Simulation summary

Compound	Space group	Theory	Formation enthalpy [eV/atom]
Ti2CuAl	Pmmm	PET-OMat-S (machine-learned potential)	-0.23